Compound, Space group, Theory, Remark, Maximum zone-center phonon frequency (no LO-TO splitting) [cm⁻¹]
Ti2TaMo3, P4mm, EAM (force field), without LO-TO splitting, 261
ordered YP0.8Sb0.2, R-3m, PET-OMat-S (machine-learned potential), without LO-TO splitting, 297
TlCoBiCl6, P312, PBEsol, without LO-TO splitting, 253
Ti2Nb3N5, C2/m, PET-MAD-S 1.6 (machine-learned potential), without LO-TO splitting, 564